First-principles data

O2 adsorbed on α-cristobalite SiO2(101) with 4.9 Cl per nm², coverage 0.61 per nm², intact by HSE06-D3//r2SCAN+rVV10 (remark: not checked against measurements) => adsorption energy (negative if bound) -0.09 eV